Simulation summary

XeF₂ on GaN(0001) terminated by a 3:1 mix of NH₂ and NH₃ on the top Ga atoms, coverage 0.95 per nm², reacted: split into Xe (unbound) and 2 × F (unbound), 2 Xe-F bonds opened by RPBE-D3//r²SCAN+rVV10 (remark: not checked against measurements; the slab has an unscreened polarization field; other products may be lower) => reactive adsorption energy from the gas (negative if exothermic) -3.07 eV
amorphous In-Zn mixed oxide with a molar In-to-Zn ratio of 1:2, Zn atom (with a share of the trapped electrons; neighbours O at 1.96, 2.02 and 2.06 Å; nearest metal Zn at 2.46 Å; 1.78 Å from the defect) at an O vacancy holding one H (charge -1; as H on metal; the missing O was bonded to 5 Zn; nearest metals Zn at 1.8 Å, Zn at 1.9 Å, Zn at 2.1 Å, Zn at 2.2 Å and Zn at 2.3 Å) by HSE06 on r²SCAN geometries (remark: such values missed their lab check; a learned potential made the glass; it may ionize in a larger cell; metals trap two of the electrons, and in HSE06 such forms are almost never as stable as charge +1) => ⁶⁷Zn quadrupole coupling constant (C_Q) -15.5 MHz, quadrupolar asymmetry parameter ηQ 0.28
GaP (space group F-43m) doped with 3.9×10²⁰ cm⁻³ Be occupying 1.56% of the Ga sublattice, periodic array of neutral dopants, at the undoped r2SCAN lattice, no spin-orbit coupling by TASK on r²SCAN geometries (remark: the same calculation in HSE06 missed its lab check) => rigid-band optical mass of the undoped host at the same hole density 0.423 m₀, unscreened free-carrier plasma energy from rigid emptying of the undoped host's valence bands to the same hole concentration 1.12 eV
BPSG oxide with atomic ratios B/Si = 3/14 and P/Si = 2/14 (simulation cell Si₂₈B₆P₄O₇₅), reaction B-O + HBr → B-Br + H-O of one molecule with one B-O bond, at one 1.37 Å bond picked for a low transition state, with the attacked B bonded to 3 O, and the leaving O to 1 B and 1 Si at an angle of 118° to the bond by rev-vdW-DF2 on r²SCAN+rVV10 geometries (remark: not checked against measurements; the glass is a bond-switching model) => reactant complex energy with respect to the isolated molecule and the empty glass -0.39 eV
hydroxylated α-Al₂O₃(0001) slab bearing 15.3 bridging OH per square nanometer of surface, band of the C-C stretch of CH2 bonded to C and Ru (mixed with the umbrella of CH3 bonded to C; scissor of CH2 bonded to C and Ru; the higher in wavenumber of 2 such; one mode per cell) at the reacting site after the step Ru(dmbd)(CO)3 → Ru(dmbd)(CO)2* + CO (dmbd = 2,3-dimethylbutadiene), 1.4 nm² cell by DFT (PBEsol) (remark: not checked against measurements; the product may have lower forms) => IR band intensity per simulation cell (electric field along the surface normal) 0.0 km/mol
bare Cu(110), band of the antisymmetric C-H stretch of CH3 bonded to N (4 modes per cell) at the reacting site after the step SiMe3(NMe2) → SiMe3* + NMe2*, 1.1 nm² cell by r²SCAN+rVV10 (remark: such values missed their lab check in r2SCAN+rVV10; the product may have lower forms) => harmonic wavenumber of the lowest mode in the band 2990 cm-1, maximum harmonic wavenumber among the band's modes 3007 cm-1
α-cristobalite SiO2(101) with 4.9 single silanols per nm², Cl atom (in ClHOSb; bonded to Sb) of the adsorbed product of the step O-SbCl2* + H2O → O-SbCl(OH)* + HCl (earlier: SbCl3 binds at O-H and loses Cl as HCl), coverage 0.61 per nm² by r²SCAN on r²SCAN+rVV10 geometries (remark: the product may have lower forms; less sure, as electrons probably drifted into a level that the hole pulls down) => QTAIM charge of Cl in the presence of the core hole, including the hole's charge 0.12 e, screening electrons gained by the adsorbate with the core hole (Bader count, which overstates charge transfer) 0.14
gaseous FeCpMe(CO)2, name: dicarbonyl(cyclopentadienyl)(methyl)iron by ωB97M-V//ωB97X-D3(BJ) => weight of Fe-centered 3d orbitals in the relaxed anion's excess-electron orbital 55 %, weight of C-centered 2p orbitals in the relaxed anion's excess-electron orbital 25 %, weight of C-centered 2s orbitals in the relaxed anion's excess-electron orbital 11 %, weight of O-centered 2p orbitals in the relaxed anion's excess-electron orbital 5 %, weight of the relaxed anion's excess-electron orbital outside the span of the occupied free-atom shells 4 %, root-mean-square orbital radius r_rms of the excess electron (relaxed anion) 1.7 Å
baddeleyite-type HfO₂, nearest-neighbor Ti_Hf–Liᵢ pair, in its lowest form at each charge by r2SCAN meta-GGA (remark: the supercell may bias an open shell's anisotropy; not checked against measurements) => strain derivative of the formation energy in charge state 0 under tensile biaxial strain in the (001) plane 1 meV/%, dE_f/dε (uniaxial stress ∥ [100], tensile ε > 0, q = 0) -13 meV/%
fluorinated m-HfO₂(-111) with 18.3 F/nm², reaction Hf(CH3CN)* + 4 F* → Hf vacancy + HfF4(CH3CN)(g) at a top Hf atom (originally bonded to 6 F; already out on the surface, 6.3 Å from its lattice site), in a rebuilt form of the surface, 1.31 nm² cell by RPBE//r²SCAN+rVV10 (remark: not checked against measurements; the surface has many rebuilt forms, and lower ones may exist; the surface is metastable, as it has a lower form) => desorption energy (E_des) of the etch product 0.09 eV
the gas-phase protolysis Ti(CH3)Cl3 + HI → TiCl3I + CH4 by ωB97M-V//ωB97X-D3(BJ) (remark: this method missed its lab check on transition metals' reaction enthalpies) => reaction enthalpy ΔHr (298 K) -133.1 kJ/mol, Gibbs free energy change for the reaction at 100 °C and 1 bar -127.7 kJ/mol, Gibbs free energy change for the reaction at 200 °C and 1 bar -125.5 kJ/mol, Gibbs free energy change for the reaction at 300 °C and 1 bar -123.0 kJ/mol, Gibbs free energy change for the reaction at 400 °C and 1 bar -120.3 kJ/mol
Ruddlesden-Popper Sr4Ti3O10 with 1 La for Sr and 1 Sc for Ti in 2 formula units, lowest arrangement found, stress-free, space group P1, the ideal Ruddlesden-Popper cell's axes a ≤ b by PBEsol on r²SCAN+rVV10 geometries (remark: not checked against measurements; the Ruddlesden-Popper cell can't hold tilts that may lower it) => a-axis Born effective charge averaged over the Sr atoms 2.46 e, avg. Sr Born effective charge (BEC, bb component) 2.43 e, average Born effective charge of Sr along the c axis 2.74 e, a-axis Born effective charge averaged over the La atoms 3.97 e, avg. La Born effective charge (BEC, bb component) 4.45 e, average Born effective charge of La along the c axis 3.96 e
SiCl₃CH₃ on the Co/Si-terminated (110) surface of CoSi₂ by r²SCAN+rVV10//rev-vdW-DF2 (remark: the same calculation in rev-vdW-DF2 missed its lab check) => Ead (negative = bound) -0.53 eV, reaction energy of formation from gaseous CH₄, SiH₄, HCl and H₂ -3.02 eV
otherwise H-covered Si0.75Ge0.25(001)-2×1, band of the symmetric Si-H stretch of SiH3 bonded to Si (2 modes per cell) at the reacting site after the step Si2H6(g) → SiH3* + SiH3* (at the two atoms of one dimer (bare Si and bare Si)), 2.4 nm² cell by DFT (PBEsol) (remark: not checked against measurements; the product may have lower forms) => IR band intensity per simulation cell (electric field along the surface normal) 29 km/mol
Ni2Si (Pnma), W migration by the vacancy mechanism, on Ni's site, paired with a vacancy of Ni, axes b < a < c, rich limits set by the pure elements or spontaneous vacancies, ignoring other compounds by RPBE on r²SCAN geometries (remark: the same calculation in r2SCAN missed its lab check; diffusion in real samples may be far faster) => Q with thermal equilibrium vacancies (Ni-rich limit) 2.63 eV, Q with thermal equilibrium vacancies (Si-rich limit) 1.86 eV
isolated Ir atom dissolved in a-SiOₓ of composition x = 1.75, charge -1, Fermi level at mid-gap, mean over cells' lowest sites by DD-PBE0 on r²SCAN geometries (remark: not checked against measurements; the glass is a bond-switching model) => E_sol vs. isolated Ir atom -2.93 eV